Simulation summary

At the DFT (PBE) level, an aluminum-on-beryllium substitution in antifluorite diberyllium boride (1 out of 32) shows a ΔE_sub of -0.03 eV.